Simulation summary

We ran DFT (r2SCAN) on Mg8NiAg2 (C2/m) and found that its states at the Fermi level is 0.35 per eV per atom.